Computed values

r2SCAN+rVV10 run on LaAgSeI2 [R-3m, rhombohedral] finished: theoretical VBM–CBM gap = 2.53 eV